Simulation summary

| crystal | symmetry | system | method | angle at the hydrogen atom between its bonds to Ge and Al [deg] |
|---|---|---|---|---|
| α-alumina | R-3c | defect pair of the H interstitial and a Ge-on-Al substitution, charge -2, C3 symmetry, atom: the defect's H, with 1 Ge and 1 Al as neighbours | r²SCAN | 180 |